Simulation summary

With r2SCAN meta-GGA, we obtain for ThCmO4 in I41/amd a volume per atom of 13.9 Å^3/atom.
With r2SCAN meta-GGA, we obtain for Sc3Ni2 in P-3m1 a volume per atom of 18.2 Å^3/atom.
With r2SCAN meta-GGA, we obtain for Al2Ir2NiFeV2 in P-4m2 a volume per atom of 13.0 Å^3/atom.
Calculations on Ir7W in Fm-3m with r2SCAN meta-GGA yield a volume per atom of 14.3 Å^3/atom.
With r2SCAN meta-GGA, we obtain for Zn5Pt4La2 in Fmmm a volume per atom of 19.1 Å^3/atom.
With r2SCAN meta-GGA, we obtain for FeNp in Fd-3m a volume per atom of 15.7 Å^3/atom.
Calculations on TlIn2IO8 in Cmmm with r2SCAN meta-GGA yield a volume per atom of 12.9 Å^3/atom.
With r2SCAN meta-GGA, we obtain for SnAl3Cu4La2 in P-4m2 a volume per atom of 19.4 Å^3/atom.
Calculations on Co2ScP2 in P4/nmm with r2SCAN meta-GGA yield a volume per atom of 12.8 Å^3/atom.
With r2SCAN meta-GGA, we obtain for Mo4V3 in R-3 a volume per atom of 14.5 Å^3/atom.
With r2SCAN meta-GGA, we obtain for RhMg11Ca in C2/m a volume per atom of 22.5 Å^3/atom.
Calculations on Ir4ScLa2Si3 in P-4m2 with r2SCAN meta-GGA yield a volume per atom of 18.4 Å^3/atom.
With r²SCAN+U+rVV10, we obtain for CrIn4Cl7 in C2/m a volume per atom of 26.2 Å^3/atom.
Calculations on Ru2LaSiAs in I4mm with r2SCAN meta-GGA yield a volume per atom of 18.2 Å^3/atom.
With r2SCAN meta-GGA, we obtain for Sr2Zn in Pnma a volume per atom of 37.4 Å^3/atom.
With r2SCAN meta-GGA, we obtain for Cu5BaAs3 in Cmcm a volume per atom of 17.2 Å^3/atom.